First-principles data

formula; space group; theory; result
Ge₂SiAs₃; C2/m; r²SCAN+rVV10 shifted to the HSE06 gap; "calculated blueshift of the absorption onset from the bandgap 0.46 eV; E_onset (direct absorption, α = 10/μm) 2.31 eV; linear absorption coefficient (direct transitions, 589 nm) 5.1 per μm; maximum theoretical PV efficiency for a 0.5-micrometer-thick absorber (direct absorption only) 19.9 %"
MnGe₃Br₈; R3̄m; r²SCAN+U+rVV10 shifted to the HSE06 gap; "n(E ⊥ c) at 589 nm 2.49; n_c(589 nm) 2.36"
AgV₂S₄; C2/m; r²SCAN+SOC; "MCA constant 0.081 MJ/m³; MAE 0.032 meV per magnetic atom; anisotropy field B_a 0.74 T; magnetic hardness parameter κ 1.16; theoretical limit of the magnetic energy product (BH)_max 15 kJ/m³; spin magnetization 0.27 T"
V₁₂IrSi₃; Pmmm; r²SCAN; cell volume per atom 12.9 Å³ per atom
SrCo(CO₃)₂; P1̄; r²SCAN+U; "elastic stiffness C44 32.0 GPa; elastic stiffness C55 31.5 GPa; elastic stiffness C66 51.3 GPa; elastic stiffness C14 -19.2 GPa; elastic stiffness C15 14.3 GPa; elastic stiffness C16 1.5 GPa"
La₄CoSn₂; P2₁/m; r²SCAN; "mean Bader charge on lanthanum atoms 1.16 e; mean Bader charge on cobalt atoms -1.22 e; mean Bader charge on tin atoms -1.70 e"
ZrNi₁₂; I4/mmm; r²SCAN; net magnetic moment μ 0.46 μ_B/atom
Ti₂IrSe₆; C2/m; r²SCAN+rVV10; resistivity–mean free path product along the worst axis 419 ×10⁻¹⁶ Ω m²
Ba₃PtAl₁₀O₂₀; C2/m; r²SCAN; "mean Bader charge on barium atoms 1.64 e; mean Bader charge on platinum atoms 1.59 e; mean Bader charge on aluminum atoms 2.57 e; mean Bader charge on oxygen atoms -1.61 e"
Mg2Cu3Si; P63/mmc; r²SCAN; "Cu–Si nearest-neighbor distance 2.44 angstrom; Mg–Cu nearest-neighbor distance 2.81 angstrom"
GaNb4Te8; R3m; r²SCAN+rVV10; "electron DOS effective mass 1.6 m_0; effective density of states in the conduction band at room temperature 5.1e+19 cm⁻³; E(next same-spin CB) − E(lowest CB) 0.23 eV; energy separation to the opposite-spin conduction band minimum 0.16 eV; m_h* 3.2 m_0; hole DOS mass m_dh 4.3 m_0"
MgZr₂Rh₅B₂; P4/mbm; r²SCAN; "unscreened free-carrier plasma energy ħω_p 3.41 eV; minimum Drude plasma frequency over polarization directions 0.99 eV; position of the lowest plasmon resonance 13.50 eV; localized surface plasmon resonance quality factor −ε_1/ε_2 at 633 nm 0.00; absorptance averaged over the solar spectrum in the opaque limit 44 %; luminous transmittance T_lum for a 10 nm thin film 25 %"